DFT results

| Crystal | System | Functional | Remark | Binding-energy shift of the Si 2p photoemission line from its mean position in the defect-free Si interior [eV] | Initial-state part of ΔEB(Si 2p) w.r.t. the mean EB of interior sites in the Si with the defect absent [eV] | Screening contribution to the Si 2p binding-energy shift with respect to the average inside the silicon without the defect [eV] |
|---|---|---|---|---|---|---|
| SiO2-covered Si(001) | Si atom (bonded to 1 N at 1.72 Å and 3 Si at 2.34 to 2.42 Å; bonded to the added N; 0.7 Å into the Si from the interface) at a Si dangling bond (backed by three Si, a model of the Pb1 centre) with added NH2 (charge 0; 0.6 Å into the amorphous SiO2 from the interface) in a stack | PBEsol ΔSCF on HSE06 geometries | atoms' shifts narrowly missed their lab check; one small model of the interface; the frozen core made Si's shifts 12% too large in test molecules | 0.39 | -0.02 | 0.41 |